Calculated properties

formula	case	theory	remark	result
amorphous In-Ga-O with In:Ga = 3:1	O atom (bonded to 3 In and 1 Ga at 1.83 to 2.38 Å), defect-free quenched configuration #2	DFT (r2SCAN)	such values missed their lab check; a learned potential made the glass	quadrupole coupling C_Q of ¹⁷O -2.55 MHz; field-gradient asymmetry η 0.42
amorphous In-Ga-Zn-O (In:Ga:Zn = 2:2:1)	O atom (bonded to 2 In, 1 Ga and 1 Zn; 3.64 Å from the defect) at interstitial H (charge +1; as a hydroxyl; nearest metals In at 2.5 Å, In at 2.7 Å, In at 2.7 Å, In at 2.7 Å and Zn at 2.7 Å)	HSE06 on r2SCAN geometries	such values missed their lab check; a learned potential made the glass; includes a lasting rearrangement of the glass	quadrupole coupling C_Q of ¹⁷O -1.56 MHz
amorphous In-Ga-O with In:Ga = 1:1	O atom (bonded to 3 Ga; 3.07 Å from the defect) at interstitial H (charge -1; as a hydroxyl; nearest metals Ga at 2.4 Å, Ga at 2.5 Å, Ga at 2.5 Å, Ga at 2.8 Å and In at 2.9 Å)	DFT (r2SCAN)	such values missed their lab check; a learned potential made the glass; it may ionize in a larger cell; metals trap two of the electrons, and in HSE06 such forms are almost never as stable as charge +1; includes a lasting rearrangement of the glass	quadrupole coupling C_Q of ¹⁷O 4.39 MHz; field-gradient asymmetry η 0.51
amorphous In-Zn-O with In:Zn = 1:3	O atom (bonded to 1 In and 4 Zn; 3.39 Å from the defect) at interstitial H (charge +1; as a hydroxyl; nearest metals Zn at 2.5 Å, Zn at 2.5 Å, Zn at 2.5 Å, Zn at 2.6 Å and Zn at 2.7 Å)	LAK on r2SCAN geometries	such values missed their lab check; a learned potential made the glass	quadrupole coupling C_Q of ¹⁷O 2.75 MHz
amorphous In-Ga-Zn-O (In:Ga:Zn = 1:3:6)	O atom (bonded to 2 Ga and 1 Zn; 3.08 Å from the defect) at an O vacancy holding two H (charge +2; as one H on metal and a hydroxyl; the missing O was bonded to 1 Ga and 3 Zn; nearest metals Ga at 1.8 Å, Zn at 2.1 Å, Zn at 2.3 Å, Zn at 2.8 Å and Zn at 3.3 Å)	DFT (r2SCAN)	such values missed their lab check; a learned potential made the glass; the structure isn't a minimum in HSE06	quadrupole coupling C_Q of ¹⁷O 5.36 MHz; field-gradient asymmetry η 0.76
amorphous InGaZnO4	O atom (bonded to 1 In, 1 Ga and 1 Zn; 3.22 Å from the defect) at interstitial H (charge +1; as a hydroxyl; nearest metals In at 2.6 Å, In at 2.6 Å, In at 2.8 Å, Ga at 3.3 Å and In at 3.3 Å)	HSE06 on r2SCAN geometries	such values missed their lab check; a learned potential made the glass	quadrupole coupling C_Q of ¹⁷O 4.67 MHz
amorphous In-Ga-Zn oxide (In:Ga:Zn = 1:2:1)	O atom (bonded to 2 In, 1 Ga and 1 Zn at 1.93 to 2.32 Å), defect-free, quenched sample 3	HSE06 on r2SCAN geometries	such values missed their lab check; a learned potential made the glass	quadrupole coupling C_Q of ¹⁷O 3.29 MHz
amorphous In-Ga-Zn-O (In:Ga:Zn = 3:2:1)	O atom (bonded to 3 In; 3.49 Å from the defect) at an O vacancy (charge +2; the missing O was bonded to 2 In, 1 Ga and 1 Zn; nearest metals Zn at 2.5 Å, In at 2.8 Å, Ga at 2.8 Å, In at 3.3 Å and In at 3.5 Å)	HSE06 on r2SCAN geometries	such values missed their lab check; a learned potential made the glass; includes a lasting rearrangement of the glass	quadrupole coupling C_Q of ¹⁷O 6.53 MHz
amorphous In-Ga-Zn-O (In:Ga:Zn = 2:3:1)	O atom (bonded to 1 In and 2 Ga at 1.83 to 2.19 Å), defect-free quenched configuration #1	HSE06 on r2SCAN geometries	such values missed their lab check; a learned potential made the glass	quadrupole coupling C_Q of ¹⁷O 5.97 MHz
amorphous In-Ga-Zn-O (In:Ga:Zn = 3:1:2)	O atom (bonded to 2 In and 1 Zn; 3.08 Å from the defect) at interstitial H (charge -1; as H on metal; nearest metals In at 1.7 Å, Ga at 1.9 Å, Zn at 2.9 Å, Ga at 3.0 Å and Ga at 3.2 Å)	HSE06 on r2SCAN geometries	such values missed their lab check; a learned potential made the glass; usually not the lowest form at this charge	quadrupole coupling C_Q of ¹⁷O 4.53 MHz
amorphous In-Ga-Zn-O (In:Ga:Zn = 10:1:1)	O atom (neighbours In at 2.11 Å (which has 5 O), In at 2.23 Å (6 O), In at 2.25 Å (5 O), In at 2.42 Å (5 O); 2.62 Å from the defect) at an O vacancy (charge 0; the missing O was bonded to 3 In; nearest metals In at 1.8 Å, In at 1.8 Å, In at 3.0 Å, In at 3.2 Å and In at 3.5 Å)	LAK on r2SCAN geometries	such values missed their lab check; a learned potential made the glass	quadrupole coupling C_Q of ¹⁷O 3.67 MHz; field-gradient asymmetry η 0.18
amorphous In-Ga-Zn-O (In:Ga:Zn = 3:1:1)	O atom (bonded to 2 In and 1 Ga; 3.28 Å from the defect) at an O vacancy holding one H (charge -1; as H on metal; the missing O was bonded to 2 In and 2 Zn; nearest metals Ga at 1.6 Å, In at 1.6 Å, Zn at 2.1 Å, Ga at 3.2 Å and Zn at 3.4 Å)	LAK on r2SCAN geometries	such values missed their lab check; a learned potential made the glass; it may ionize in a larger cell; metals trap two of the electrons, and in HSE06 such forms are almost never as stable as charge +1	quadrupole coupling C_Q of ¹⁷O 2.07 MHz
amorphous In-Ga-Zn-O (In:Ga:Zn = 1:4:1)	O atom (bonded to 1 In and 2 Ga; 2.99 Å from the defect) at interstitial H (charge -1; as H on metal; nearest metals Ga at 1.6 Å, Ga at 2.9 Å, Ga at 3.1 Å, In at 3.2 Å and In at 3.2 Å)	LAK on r2SCAN geometries	such values missed their lab check; a learned potential made the glass; usually not the lowest form at this charge; includes a lasting rearrangement of the glass	quadrupole coupling C_Q of ¹⁷O 6.39 MHz
amorphous In-Zn oxide (In:Zn = 1:5)	O atom (bonded to 1 In and 3 Zn; 3.35 Å from the defect) at interstitial H (charge -1; as a hydroxyl; nearest metals Zn at 2.4 Å, Zn at 2.5 Å, In at 2.6 Å, Zn at 2.7 Å and In at 2.9 Å)	LAK on r2SCAN geometries	such values missed their lab check; a learned potential made the glass; it may ionize in a larger cell; metals trap two of the electrons, and in HSE06 such forms are almost never as stable as charge +1	quadrupole coupling C_Q of ¹⁷O -2.17 MHz
amorphous Ga-Zn oxide (Ga:Zn = 1:5)	O atom (bonded to 1 Ga and 2 Zn at 1.78 to 1.95 Å), defect-free, quenched sample 1	DFT (r2SCAN)	such values missed their lab check; a learned potential made the glass	quadrupole coupling C_Q of ¹⁷O 4.33 MHz; field-gradient asymmetry η 0.61
amorphous Ga2O3	O atom (bonded to 3 Ga; 3.22 Å from the defect) at an O vacancy holding one H (charge -1; as H on metal; the missing O was bonded to 3 Ga; nearest metals Ga at 1.7 Å, Ga at 1.9 Å, Ga at 2.3 Å, Ga at 3.4 Å and Ga at 3.6 Å)	LAK on r2SCAN geometries	such values missed their lab check; a learned potential made the glass; metals trap two of the electrons, and in HSE06 such forms are almost never as stable as charge +1	quadrupole coupling C_Q of ¹⁷O 4.50 MHz
amorphous In2O3	O atom (bonded to 4 In; to 3 In without the defect; 3.78 Å from the defect) at an O vacancy holding two H (charge 0; as two H on metals; the missing O was bonded to 4 In; nearest metals In at 1.8 Å, In at 2.4 Å, In at 2.5 Å, In at 3.1 Å and In at 3.7 Å)	LAK on r2SCAN geometries	such values missed their lab check; a learned potential made the glass	quadrupole coupling C_Q of ¹⁷O -1.79 MHz
amorphous In-Ga-Zn-O (In:Ga:Zn = 4:2:3)	O atom (bonded to 2 In and 1 Ga; 3.24 Å from the defect) at an O vacancy holding two H (charge +2; as one H on metal and a hydroxyl; the missing O was bonded to 2 In and 2 Ga; nearest metals Ga at 1.8 Å, Ga at 2.2 Å, In at 2.4 Å, In at 2.5 Å and Zn at 3.5 Å)	DFT (r2SCAN)	such values missed their lab check; a learned potential made the glass	quadrupole coupling C_Q of ¹⁷O 4.27 MHz; field-gradient asymmetry η 0.36
amorphous In-Ga-Zn oxide (In:Ga:Zn = 1:1:2)	O atom (bonded to 1 In, 1 Ga and 3 Zn; to 1 In, 1 Ga and 2 Zn without the defect; 3.93 Å from the defect) at an O vacancy (charge 0; the missing O was bonded to 1 In, 1 Ga and 2 Zn; nearest metals Zn at 1.6 Å, In at 1.9 Å, Zn at 2.3 Å, Ga at 2.5 Å and Zn at 3.2 Å)	LAK on r2SCAN geometries	such values missed their lab check; a learned potential made the glass; it may ionize in a larger cell; includes a lasting rearrangement of the glass	quadrupole coupling C_Q of ¹⁷O -1.73 MHz
amorphous In-Ga-Zn-O (In:Ga:Zn = 2:1:2)	O atom (bonded to 3 In at 2.09 to 2.24 Å), defect-free quenched configuration #3	r2SCAN with semicore states	such values missed their lab check; a learned potential made the glass; the sign means little, as η is near 1	quadrupole coupling C_Q of ¹⁷O 3.96 MHz
amorphous In-Ga-Zn-O (In:Ga:Zn = 1:3:2)	O atom (bonded to 1 In and 2 Ga; 3.97 Å from the defect) at an O vacancy holding two H (charge +2; as one H on metal and a hydroxyl; the missing O was bonded to 1 Ga and 3 Zn; nearest metals Ga at 1.7 Å, Zn at 2.1 Å, Zn at 2.2 Å, Zn at 2.7 Å and Ga at 3.0 Å)	DFT (r2SCAN)	such values missed their lab check; a learned potential made the glass; includes a lasting rearrangement of the glass	quadrupole coupling C_Q of ¹⁷O 5.75 MHz; field-gradient asymmetry η 0.33
amorphous Ga-Zn oxide (Ga:Zn = 1:2)	O atom (bonded to 2 Ga and 2 Zn; 3.33 Å from the defect) at an O vacancy (charge 0; the missing O was bonded to 1 Ga and 2 Zn; nearest metals Zn at 1.4 Å, Ga at 1.5 Å, Zn at 2.2 Å, Ga at 3.2 Å and Ga at 3.5 Å)	DFT (r2SCAN)	such values missed their lab check; a learned potential made the glass	quadrupole coupling C_Q of ¹⁷O 3.68 MHz; field-gradient asymmetry η 0.36
amorphous Ga-Zn oxide (Ga:Zn = 2:1)	O atom (bonded to 1 Ga and 2 Zn; 3.99 Å from the defect) at interstitial H (charge -1; as a hydroxyl; nearest metals Ga at 2.5 Å, Ga at 2.5 Å, Zn at 2.9 Å, Ga at 3.0 Å and Ga at 3.2 Å)	LAK on r2SCAN geometries	such values missed their lab check; a learned potential made the glass; metals trap two of the electrons, and in HSE06 such forms are almost never as stable as charge +1; includes a lasting rearrangement of the glass	quadrupole coupling C_Q of ¹⁷O 4.69 MHz
amorphous In-Zn-O with In:Zn = 1:1	O atom (bonded to 2 In and 1 Zn at 1.98 to 2.09 Å), defect-free quenched configuration #2	LAK on r2SCAN geometries	such values missed their lab check; a learned potential made the glass	quadrupole coupling C_Q of ¹⁷O 4.80 MHz